First-principles data

| compound | symmetry | theory | result |
|---|---|---|---|
| Sr₂RhAgC | No. 123 | r²SCAN | nearest neighbours (Rh–C) 1.93 Å; nearest neighbours (Sr–C) 2.76 Å; nearest neighbours (Sr–Ag) 3.36 Å |
| Y₃Zn₉In₂ | No. 71 | r²SCAN | plasma frequency 3.99 eV; rms Fermi velocity 5.61 ×10⁵ m/s; resistivity times mean free path 18.4 ×10⁻¹⁶ Ω m²; lowest plasma frequency 3.15 eV; highest plasma frequency 4.81 eV; resistivity times mean free path along best axis 13.6 ×10⁻¹⁶ Ω m² |